Computed values

formula	space group	system	theory	electron affinity [eV]
YAgS2	C2/m	(110) surface, 11.5 Å film	DFT (LDA)	3.56